Computed values

CdCu₄Ge₂S₄Te₄Zn (P1) by PBEsol → E_form -0.3 eV atom⁻¹